Within DFT (r2SCAN), In4Al2P5Sb [Cm] is found to have a mean bond length between the P site and its 4 nearest neighbours of 2.516 Å. Na2SnCPO7 [P2_1/m] was studied in DFT-PBEsol, where its mean bond length between the P site and its 4 nearest neighbours equals 1.555 Å. InAlGa2As2P2 [Pm] was studied in DFT-PBEsol, where its mean bond length between the P site and its 4 nearest neighbours equals 2.420 Å. ordered In0.5Ga0.5P [Cm] was studied in DFT-PBEsol, where its mean bond length between the P site and its 4 nearest neighbours equals 2.451 Å. ordered In0.5Ga0.25Al0.25P [Pm] was studied in DFT-PBEsol, where its mean bond length between the P site and its 4 nearest neighbours equals 2.452 Å. Within DFT (r2SCAN), InGaAl2P4 [Cm] is found to have a mean bond length between the P site and its 4 nearest neighbours of 2.415 Å. Within DFT-PBEsol, InGa5P6 [Cm] is found to have a mean bond length between the P site and its 4 nearest neighbours of 2.387 Å. InGa2Al3P6 [Pm] was studied in DFT (r2SCAN), where its mean bond length between the P site and its 4 nearest neighbours equals 2.400 Å.